Simulation summary

PBE run on LaYAl2O6 (R32) (remark: doubtful) finished: hole mass (harmonic mean over directions) = 1.004 m_e
rev-vdW-DF2 run on Ga4TeSeS2 (Cm), 2D slab, 1 layer finished: hole mass (harmonic mean over directions) = 0.203 m_e
PBEsol run on Cd8TeS3Se4 (R3m) finished: hole mass (harmonic mean over directions) = 0.170 m_e, energy of mixing from Cd2SSe and Cd2TeSe in the R3m structure = 7.575 meV/atom
PBEsol run on Co4AgCuNa2O8 (P-1) (remark: doubtful: it relaxed to a cell whose proportions differ from the given one's by over 8%) finished: hole mass (harmonic mean over directions) = 2.982 m_e, energy of mixing from NaAgCo2O4 and NaCuCo2O4 in the C2/m structure = 9.322 meV/atom
PBEsol run on GeSn2N4 (Pm) (remark: doubtful) finished: hole mass (harmonic mean over directions) = 1.903 m_e
PBEsol run on ZnCd4S3Se2 (Cm) finished: hole mass (harmonic mean over directions) = 0.249 m_e
r²SCAN run on In2YN3 (Cmcm) finished: hole mass (harmonic mean over directions) = 0.666 m_e
PBEsol run on ordered Cd0.5Zn0.5Cl2 (C2/m) (remark: doubtful) finished: hole mass (harmonic mean over directions) = 1.349 m_e
r²SCAN run on AlScSi2O7 (C2) finished: hole mass (harmonic mean over directions) = 2.506 m_e
PBE run on Bi4ZnCdS8 (I-4) finished: hole mass (harmonic mean over directions) = 1.346 m_e, energy of mixing from Bi2CdS4 and Bi2ZnS4 in the I-42d structure = 3.483 meV/atom
PBEsol+D3(BJ) run on 4H-CdI2, 2D slab, 2 layers finished: hole mass (harmonic mean over directions) = 0.631 m_e
PBE run on ZnCd3Se2Te2 (Cmm2) finished: hole mass (harmonic mean over directions) = 0.143 m_e
LDA run on AuAsP2Se7 (C2) (remark: doubtful: the gap is so narrow that the bands may be inverted) finished: hole mass (harmonic mean over directions) = 0.695 m_e
PBE+D3(BJ) run on Al4ZnMgO8 (F-43m) (remark: doubtful) finished: hole mass (harmonic mean over directions) = 1.081 m_e
rev-vdW-DF2 run on H2NiO2 (P-3m1), 2D slab, 1 layer finished: hole mass (harmonic mean over directions) = 1.124 m_e, largest spin moment on one atom = 1.581 μB
rev-vdW-DF2 run on ScIn2Al3N6 (Cm) finished: hole mass (harmonic mean over directions) = 1.225 m_e
r²SCAN run on Sn2GeSe6 (P-31m), 2D slab, 2 layers finished: hole mass (harmonic mean over directions) = 0.322 m_e
PBE run on ZrAs2S6 (P42/m) (remark: doubtful) finished: hole mass (harmonic mean over directions) = 0.832 m_e
PBEsol run on Sn2ZrHfPb4O12 (Amm2) finished: hole mass (harmonic mean over directions) = 0.641 m_e, highest zone-centre vibration of the computed cell = 809.3 cm⁻¹
PBE run on BiRh2Zr2Sb (R3m) finished: hole mass (harmonic mean over directions) = 0.406 m_e, shear modulus (Hill average) = 57.25 GPa, Young's modulus (Hill average) = 149.7 GPa, elastic constant C11 = 207.1 GPa, elastic constant C12 = 91.96 GPa
r²SCAN run on NiRbCl3 (P63/mmc) (remark: doubtful) finished: hole mass (harmonic mean over directions) = 1.439 m_e
PBEsol run on ordered Ga0.2Al0.8Sb (R3m) finished: hole mass (harmonic mean over directions) = 0.129 m_e, shear modulus (Hill average) = 29.25 GPa, Young's modulus (Hill average) = 74.21 GPa, elastic constant C11 = 97.62 GPa, elastic constant C12 = 34.19 GPa
r²SCAN run on SnPbCs2Br4Cl2 (I4/mmm) finished: hole mass (harmonic mean over directions) = 0.129 m_e
PBE+D3(BJ) run on GaB3N3As (Cm) (remark: doubtful: the gap is so narrow that the bands may be inverted) finished: hole mass (harmonic mean over directions) = 0.382 m_e
PBEsol run on NbYO4 (P2/c) finished: hole mass (harmonic mean over directions) = 1.711 m_e, shear modulus (Hill average) = 69.88 GPa, Young's modulus (Hill average) = 183.1 GPa, Poisson's ratio (Hill average) = 0.310, longitudinal speed of sound in a polycrystal = 6.697 km/s
r²SCAN run on KBi4O6I (P6/mmm) (remark: doubtful) finished: hole mass (harmonic mean over directions) = 1.342 m_e
PBEsol run on AlSc2N3 (C2/m) (remark: doubtful: the gap is so narrow that the bands may be inverted) finished: hole mass (harmonic mean over directions) = 0.416 m_e
PBEsol run on ordered InSe0.75S0.25 (Pm) finished: hole mass (harmonic mean over directions) = 0.264 m_e, shear modulus (Hill average) = 19.39 GPa, Young's modulus (Hill average) = 48.44 GPa, highest zone-centre vibration of the computed cell = 283.1 cm⁻¹, energy of mixing from InS and InSe in the Pnnm structure = 4.002 meV/atom, Poisson's ratio (Hill average) = 0.249
PBE run on InAlScN3 (Cc) finished: hole mass (harmonic mean over directions) = 1.067 m_e, energy of mixing from ScIn2N3 and ScAl2N3 in the Cc structure = 25.03 meV/atom
LDA (VWN) run on 2H-WTe2, 2D slab, 4 layers (remark: doubtful) finished: hole mass (harmonic mean over directions) = 0.420 m_e
PBEsol run on NbBiO4 (Pmn21) finished: hole mass (harmonic mean over directions) = 1.482 m_e
LDA run on ordered Sc0.5Al0.5N (P-4m2) finished: hole mass (harmonic mean over directions) = 1.778 m_e